Simulation summary

Compound; Symmetry; Functional; Result
fluorite-type PtGa₂; Fm3̄m; r2SCAN meta-GGA; "density 10.63 g cm⁻³; signed distance to the hull of all other phases (positive above) -44 meV per atom; E_coh per atom 4.40 eV atom⁻¹; electronic DOS g(EF) 0.36 per eV per atom"
HgBeTe₂; I4̄2d; r2SCAN+rVV10; "density 6.94 g cm⁻³; signed distance to the hull of all other phases (positive above) 13 meV per atom; E_coh per atom 2.69 eV atom⁻¹"
KNbO₂; P6₃/mmc; r2SCAN+rVV10; "density 5.45 g cm⁻³; signed distance to the hull of all other phases (positive above) -8 meV per atom; E_coh per atom 5.73 eV atom⁻¹"
ScInN₂; P6̄m2; r2SCAN meta-GGA; "density 5.54 g cm⁻³; signed distance to the hull of all other phases (positive above) 159 meV per atom; E_coh per atom 4.98 eV atom⁻¹"